## strontium yttrium cobalt oxide (Sr2YCoO6) (I4/mmm)
HSE results
sizes of the largest moments within atomic spheres (Co): 1.76 μB
sizes of the largest moments within atomic spheres (O): 0.10 μB

## chromium fluoride (CrF3) (R-3)
HSE results
sizes of the largest moments within atomic spheres (Cr): 2.44 μB
experiment: CrF3 (R-3c): ordered moment = 3 μB (for Cr, 4.2 K)